First-principles data

Pt(111) surface, no adsorbates or surface termination groups, reaction NMe2* → NMe* + CH3* (ligand's decomposition on a metal; following HNMe2 → NMe2* + H), 1.07 nm² cell; r2SCAN+rVV10 (remark: its electronic state is in doubt); Bader charge of the reacting C atom at the transition state -0.06 e; Bader charge of the reacting N atom at the transition state -0.77 e